With rVV10, we obtain for triclinic Bi1 P2 S2 Sb1 (P1) an average volume per atom of 27.4 Å³/atom.
Calculations on a sheet of rhombohedral zirconium disulfide (R$\bar{3}$m) (4 monolayers) with HSE06+D3 yield a computed smallest valence-to-conduction band gap at the same k-point of 2.582 eV.
Calculations on Sc5PtAu4 (P4/mmm) with SG4 yield a D(E) averaged from about 0.4 eV below to about 0.4 eV above E$_F$ of 0.818 states/eV per atom.
With rSCAN, we obtain for monoclinic Ag1 Fr1 Li2 S2 (C2/m) a threshold energy for strong absorption (10 per micrometer) of 3.534 eV, a reflectance R at λ = 589 nm of 11.32 %, a n(589 nm) of 2.014, an imaginary part of the refractive index at 589 nm of 0.000, a n(193 nm) of 1.320 and an imaginary part of the refractive index at 193 nm of 0.738.
With r²SCAN, we obtain for the (001) surface of Ti2MoGe6 (C222) (6.7 Å film) a mean distance to the closest neighbouring atom of 2.626 Å, a film thickness (nucleus to nucleus) of 4.655 Å and a shortest nearest-neighbor distance of 2.583 Å.
Calculations on hexagonal Cr2 Nb1 (P6$_3$/mmc) with r²SCAN yield a heat of formation of 0.17 eV/atom. Experiment gives Cr2 Nb1 (Fd-3m) a formation enthalpy of -5 kcal/mol (298 K).
Calculations on Pt substituting for Co (site 1 of 3) in Sc6IrCo5 (C2/m) (1 in 15) with PBEsol+DMFT yield a max. long-lived d moment (PM state) of 0.263 μ_B and a largest equal-time local magnetic moment of any d shell of 1.421 μ_B.
With PBEsol, we obtain for the (001) surface plane of orthorhombic Bi1 Sc3 Te2 (Immm) (18.6 Å slab) a vacuum work function of 3.27 eV.
Calculations on monoclinic La1 Na2 S1 Sb1 Te3 (Pm) with r²SCAN (remark: doubtful: the cell and its end members may not have kept one structure) yield an energy relative to the composition-weighted average of Na$_2$LaSbTe$_4$ and Na$_2$LaSbS$_4$ in their P2/m forms of -5.015 meV/atom.
With vdW-DF-C09, we obtain for monoclinic Mo10 Ta1 (C2/m) (remark: doubtful: it includes the strain energy of another functional's geometry) a heat of formation of -0.04 eV/atom.
Calculations on B substituting for O in MgO2 (Pa-3) (3.12% B) with PBEsol yield a total magnetic moment per cell of 1 μ_B and a largest single-site spin moment (m$_{max}$) of 0.121 μ_B.
Calculations on tetragonal Rh2 Sn1 Y3 (P4/mmm) with r²SCAN yield an average volume per atom of 22.2 Å³/atom.